First-principles data

formula  symmetry  system  functional  result
rhombohedral GaCuSi₂O₆  R3  biaxial ε∥ = +2%, (0001) plane  HSE06  calculated bandgap 2.19 eV
spinel Ni₂GeO₄  -  -  HSE06  volume per atom 10.0 Å^3/atom